First-principles data

| Formula | System | Theory | Remark | Thermochemical threshold E$_{th}$(0 K) [eV] |
|---|---|---|---|---|
| process SiOFBr(g) + e⁻ → SiOF(g) + Br⁺(g) + 2e⁻ | - | ωB97M-V//ωB97X-D3(BJ) | not checked against measurements | 15.33 |
| electron-impact cracking of SiH$_{2}$(AsH$_{3}$) gas to SiH$_{2}$⁺ + AsH$_{3}$ + 2e⁻ | - | r2SCAN-D4//ωB97X-D3(BJ) | not checked against measurements | 9.84 |
| gas-phase ion-pair formation e⁻ + PHEt → PEt⁺ + H⁻ + e⁻ | - | r2SCAN-D4//ωB97X-D3(BJ) | not checked against measurements | 10.57 |
| RuBr$_{2}$⁻ + CO channel of dissociative attachment to RuBr$_{2}$(CO) in the gas phase | - | CCSD(T)//ωB97X-D3(BJ) | not checked against measurements | -1.49 |
| gas-phase negative-ion formation process TaBr + e⁻ → Br⁻ + Ta | - | B2GP-PLYP-D3(BJ)//ωB97X-D3(BJ) | not checked against measurements; a ground state's spin is unsure; spin-contaminated; an atom's spin-orbit lowering may be too small | 0.35 |
| gas-phase dissociative electron attachment e⁻ + Ir(thd)(CO)2 → Ir(CO)2 + thd⁻ | thd: 2,2,6,6-tetramethyl-3,5-heptanedionato | B2GP-PLYP-D3(BJ)//ωB97X-D3(BJ) | not checked against measurements | 2.03 |
| gas-phase dissociative ionization e⁻ + Sn(OH)(dmamp) → Sn(dmamp)⁺ + OH + 2 e⁻ | dmamp: 1-dimethylamino-2-methyl-2-propoxo | r2SCAN-D4//ωB97X-D3(BJ) | not checked against measurements | 9.47 |
| gas-phase dissociative electron attachment e⁻ + Zr(NMe2)3 → Zr(NMe2)2 + NMe2⁻ | - | PBE0-D3(BJ)//ωB97X-D3(BJ) | not checked against measurements; a ground state's spin is unsure | 3.40 |
| formation of the SiH$_{3}$⁺/P(SiH$_{3}$)⁻ ion pair in electron collisions with free P(SiH$_{3}$)$_{2}$ molecules | - | B2GP-PLYP-D3(BJ)//ωB97X-D3(BJ) | not checked against measurements | 9.35 |
| the gas-phase dissociative ionization e⁻ + Zn(MeCp)2 → Zn(MeCp)⁺ + MeCp + 2 e⁻ | - | B2GP-PLYP-D3(BJ)//ωB97X-D3(BJ) | not checked against measurements | 9.97 |
| reaction CClBr(g) + e⁻ → CBr⁺(g) + Cl⁻(g) + e⁻ | - | PBE0-D3(BJ)//ωB97X-D3(BJ) | not checked against measurements | 8.82 |
| the gas-phase ion-pair formation e⁻ + AuCl → Au⁺ + Cl⁻ + e⁻ | - | ωB97M-V//ωB97X-D3(BJ) | not checked against measurements | 8.28 |